Computed values

Formula, Space group, Method, Remark, Result
ScBiSe3, P21/m, TASK, -, hole effective mass (harmonic mean over directions) 0.545 mₑ
Mg2AgInSe4, I-42m, LAK, -, hole effective mass (harmonic mean over directions) 0.517 mₑ
Cd3MgS2Se2, R3m, r2SCAN meta-GGA, -, hole effective mass (harmonic mean over directions) 0.411 mₑ
Sn4PbSeTe4, Cm, r2SCAN meta-GGA, -, hole effective mass (harmonic mean over directions) 0.080 mₑ; largest normal-mode wavenumber at the simulation cell's Brillouin-zone center 133.7 1/cm; mixing energy relative to Pb5SeTe4 and Sn5SeTe4 in the C2/m structure -3.822 meV/atom
gallium vanadate (GaVO4), Cmcm, r²SCAN+D3(BJ)-ATM, -, hole effective mass (harmonic mean over directions) 1.772 mₑ
Cs2MoOBr5, I4mm, N12-SX, -, hole effective mass (harmonic mean over directions) 2.522 mₑ; largest local magnetic moment (spin contribution) 0.864 Bohr magnetons
TaNbAs2O10, Amm2, GGA-PBEsol, -, hole effective mass (harmonic mean over directions) 1.765 mₑ; Voigt–Reuss–Hill shear modulus 30.97 GPa; polycrystalline Young's modulus (Hill) 84.30 GPa; isotropic Poisson ratio (VRH) 0.361; polycrystalline longitudinal elastic wave velocity vl 5.520 km s⁻¹
CsSbS2, R3m, r2SCAN meta-GGA, -, hole effective mass (harmonic mean over directions) 1.566 mₑ
Ca2ThTe3S, Amm2, GGA-PBEsol, doubtful, hole effective mass (harmonic mean over directions) 1.507 mₑ
CsIrS2, P-3m1, MS1, -, hole effective mass (harmonic mean over directions) 0.959 mₑ
Cd3Zn3SeTe5, P3m1, r2SCAN meta-GGA, -, hole effective mass (harmonic mean over directions) 0.289 mₑ
Hg3TeS2, C2, GGA-PBEsol, -, hole effective mass (harmonic mean over directions) 1.004 mₑ; Voigt–Reuss–Hill shear modulus 12.29 GPa; polycrystalline Young's modulus (Hill) 30.72 GPa; isotropic Poisson ratio (VRH) 0.249; polycrystalline longitudinal elastic wave velocity vl 2.084 km s⁻¹
Sc2YN3, P21/m, r²SCAN+rVV10, -, hole effective mass (harmonic mean over directions) 0.359 mₑ
B6Sb5P, P31m, HSE06 hybrid DFT, -, hole effective mass (harmonic mean over directions) 0.285 mₑ
Li2TeI4Br2, C2, rVV10, doubtful, hole effective mass (harmonic mean over directions) 0.647 mₑ
MgSbSe2Br, C2/m, r2SCAN meta-GGA, -, hole effective mass (harmonic mean over directions) 1.571 mₑ